First-principles data

Calculations on an orthorhombic intermetallic Co$_{2}$PtNi$_{3}$(010) slab (#38) (3.9 Å thin film) with optPBE-vdW yield a magnetization M of 1.09 μB/atom. With HSE06, we obtain for HfW3Pd4Si4 (Pm) a density of states within about 0.4 eV of the Fermi energy of 0.327 states/eV per atom. Calculations on monoclinic Cd1 Mg2 Se3 Te1 Zn1 (#8) with PBEsol yield a calculated bandgap energy of 0.91 eV. With HSE06, we obtain for Sn replacing In in trigonal intermetallic La$_{2}$Pd$_{4}$InAl (#164) (1 in every 4 substituted) (remark: doubtful: it includes the strain energy of another functional's geometry) a substitution energy of -0.23 eV. With HSE06, we obtain for a (110) slab of tetragonal MnNiN$_{2}$ (manganese nickel nitride) (#122) (9.0 Å thin film) a density of states within about 0.2 eV of the Fermi energy of 0.420 states/eV per atom. With HSE06, we obtain for orthorhombic Ba2 Br3 Cl4 Cs4 I1 (#38) a conduction-band effective mass of 0.41 m0. With r²SCAN, we obtain for a hexagonal intermetallic Zr$_{2}$CoGa$_{3}$(10$\bar{1}$0) slab (#194) (9.0 Å thin film) a density of states within about 0.2 eV of the Fermi energy of 0.862 states/eV per atom. With DD-r2SCANH, we obtain for As substituting for Si (site 2 of 5) in GeSi5 (P-6m2) (1 in 40) a calculated highest occupied to lowest unoccupied eigenvalue gap of 0.000 eV. With r2SCAN+SOC, we obtain for the (10-10) surface of MgPt2Ga (P63/mmc) (11.0 Å film) a vacuum work function of 4.47 eV. Calculations on orthorhombic As1 Li9 Sb2 (#71) with r²SCAN yield a crystal density of 3.194 g/cm3, a mean NN distance of 2.694 angstrom, a lattice parameter a of 4.543 angstrom, a lattice parameter b of 6.389 angstrom, a length of lattice vector c of 13.65 angstrom and an avg. distance from Sb to its 8 NNs of 2.846 angstrom. Calculations on Mn replacing Co in tetragonal intermetallic ScCoAl$_{5}$ (#123) (1 in every 4 substituted) with MACE-MPA-0 (machine-learned potential) yield a substitution energy of 0.99 eV. Calculations on a neutral Pd monovacancy (site 1 of 4) in tetragonal intermetallic HfPd$_{9}$Sn$_{2}$ (#123) (vs. pure elements, 24 atoms/cell) with MS1 (remark: doubtful: it includes the strain energy of another functional's geometry) yield a formation energy E$_{f}$ of 2.38 eV.